Calculated properties

transition-state theory on rev-vdW-DF2//r2SCAN+rVV10 gives MoF6 adsorbed on a full inhibitor layer of (dimethylamino)trimethylsilane (bound by SiMe3(NMe2) → SiC5H14N* + ½ H2; 2.0 per nm²) on bare W(110) slab (simulation cell cross-section 1.48 nm²) (remark: not checked against measurements; with estimated vibrations) an Arrhenius E_a for molecular desorption at 400 °C of 1.71 eV, a log10(k_des/s⁻¹) for molecular desorption at 250 °C of 0.0, a log10(k_des/s⁻¹) for molecular desorption at 400 °C of 3.8 and a log10(k_des/s⁻¹) for molecular desorption at 550 °C of 6.1.

transition-state theory on ωB97M-V//r2SCAN+rVV10 predicts that the reaction O-H* + HfCl4 → O-HfCl3* + HCl at a full inhibitor layer of trichloro(propyl)silane (bound by Si(nPr)Cl3 + H* → SiC3H7Cl2* + HCl; 2.5 per nm²), less one molecule per cell, on amorphous HfO2 surface with an OH density of 6.7 nm⁻² (A = 1.19 nm², P = 10 Pa) (remark: not checked against measurements; one patch of a glass that a learned potential made; with estimated vibrations) has a log10(r_net / s⁻¹) per site at 150 °C, competing reactions neglected of 0.5, a log10(r_net / s⁻¹) per site at 250 °C, competing reactions neglected of 2.9 and a log10(r_net / s⁻¹) per site at 350 °C, competing reactions neglected of 3.9.

r2SCAN+rVV10 gives the reaction MoO2(acac)2 → C10H13MoO6* + H* (by C-H scission, with the H going to the surface's N; MoO2(acac)2 = bis(acetylacetonato)dioxomolybdenum) on clean (100) surface of TiN (simulation cell cross-section 1.78 nm²) (remark: crowded by its periodic images) a H–N separation at the saddle point for the bond that forms of 1.28 Å, a C–H separation at the saddle point for the bond that breaks of 1.46 Å and a lower bound on the saddle-point imaginary frequency of 1341 cm⁻¹.

transition-state theory on HSE06-D3(BJ)//r2SCAN+rVV10 gives the reaction [C8H18O3P]* + Mo(CO)6 → [C8H18O3P]Mo(CO)5* + CO at a full inhibitor layer of octylphosphonic acid (bound by OctPO3H2 + OH* → PC8H18O3* + H2O; 4.1 per nm²) on amorphous SiO2 surface with an OH density of 4.1 nm⁻² (A = 1.45 nm², P = 10 Pa) (remark: not checked against measurements; a higher saddle may lie on the way; one patch of a glass that a learned potential made; the slab has a lower form; with estimated vibrations) a log10(r_net / s⁻¹) per site at 150 °C, competing reactions neglected of -35.0, a log10(r_net / s⁻¹) per site at 250 °C, competing reactions neglected of -28.4 and a log10(r_net / s⁻¹) per site at 350 °C, competing reactions neglected of -23.9.